Computed values

| crystal | symmetry | case | functional | cell length a [Å] | b-axis length [Å] | c lattice constant [Å] | crystal density [g/cm3] | mean nearest-neighbour distance [Å] | shortest Si–neighbor distance in the first coordination shell [Å] |
|---|---|---|---|---|---|---|---|---|---|
| CoIr2NiSi4 | Pm | -1% biaxial strain in the (001) plane | DFT (PBE) | 5.252 | 3.291 | 6.141 | 9.612 | 2.346 | 2.308 |